[LDA on r2SCAN+rVV10 geometries] freestanding Hf₀.₅Zr₀.₅O₂ membrane with (001) faces and 6 cation layers, derived from the monoclinic P21/c polymorph, Hf and Zr alternating by plane, 2×1 in-plane cell, bare surfaces, substitutional Mg on Hf (1) and O vacancies (1) per 53 Å² cell, dopants in the subsurface cation layer at the face with the lower undoped vacuum level (remark: the same calculation in r2SCAN+rVV10 missed its lab check): energy of segregation from the centre of the film (negative if favourable) = -0.640 eV per Mg
[r2SCAN+rVV10] unsupported (100) nanosheet comprising 6 cationic layers of orthorhombic Pca21-HfO₂, clean 1×2 slab, polar direction c, 1 V_O and 1 substitutional Mg on Hf sites per 51 Å² cell, dopants in cation layer 1 (surface) (remark: this method missed its lab check; the doped film is only metastable; the doped film is only metastable with the dopants in the middle; includes a rearrangement of a face with the dopants in the middle): energy of segregation from the centre of the film (negative if favourable) = -1.421 eV per Mg